Simulation summary

When a free-standing (100) film of 8 cation layers cut from tetragonal (P42/nmc) ZrO2 (indexed on a 3.6 × 3.6 × 5.2 Å cell, with 3 H2O taken up on each face per 37 Å² cell) is calculated with r2SCAN+rVV10 (remark: not checked against measurements; some molecules are loosely bound and turn easily; sensitive to the arrangement of H), the magnitude of the difference between its faces' vacuum levels is 0.01 eV.
We ran LDA on r2SCAN+rVV10 geometries on an isolated slab with 8 metal-atom layers built from bulk P42/nmc Hf₀.₅Zr₀.₅O₂ in the (112) orientation (4 H₂O adsorbed on each side of the slab per 37 Å² cell, Hf and Zr on alternating planes, indexed to a 3.6 × 3.6 × 5.2 Å bulk cell) (remark: not checked against measurements; it may have no barrier to the lower form; sensitive to the arrangement of H; only metastable) and found that its magnitude of the difference between its faces' vacuum levels is 0.00 eV.
When a substrate-free HfO₂ film 6 cation layers thick, cut parallel to the (001) plane of the monoclinic P21/c crystal (double-sided HCl adsorption, 2 per side per 26 Å² cell) is calculated with r2SCAN on r2SCAN+rVV10 geometries (remark: not checked against measurements; sensitive to the arrangement of H), the magnitude of the difference between its faces' vacuum levels is 0.00 eV.